Computed values

Task: estimate the LDA result for the (010) facet of TaV₂N (C2/m, no. 12) (film thickness 8.7 Å).
Answer: workfunction 4.31 eV

Q: What does PBEsol give for the (101̄0) facet of CaCuIn (P6̄2m, no. 189) (film thickness 6.4 Å)?
A: The workfunction is 2.85 eV.

Q: What does HISS+SOC give for the (110) facet of La₂InGa (P4/mmm, no. 123) (film thickness 5.4 Å) (remark: doubtful)?
A: The workfunction is 2.90 eV.

Q: What does HSE06 give for the (110) facet of SrMgLaIn (F4̄3m, no. 216) (film thickness 11.2 Å)?
A: The workfunction is 3.22 eV.